Computed values

tetragonal BCo2HfSi (I4mm) | DFT (r2SCAN) | field gradient Vzz (Hf): -9.88 ×10²¹ V/m² | field gradient's asymmetry (Hf): 0.00 | quadrupole coupling size (Hf): 805 MHz | highest NQR line (Hf): 172 MHz | field gradient Vzz (Co): -0.91 ×10²¹ V/m² | field gradient's asymmetry (Co): 0.55
rhombohedral B3Ba3O9V (R-3) | r²SCAN+U | mean electron effective mass: 9.10 electron masses
tetragonal CeO8PbV2 (I-4m2) | DFT (r2SCAN) | distance to the next valence band: 1.23 eV
CoMnTeO6 (P42nm) | r²SCAN+U shifted to the HSE06 gap | refractive index at long wavelengths: 2.66 | electronic permittivity: 7.09 | refractive index at 589 nm: 3.33 | birefringence at long wavelengths: 0.075 | birefringence at 589 nm: 0.346 | onset of direct absorption at 1 per μm: 1.40 eV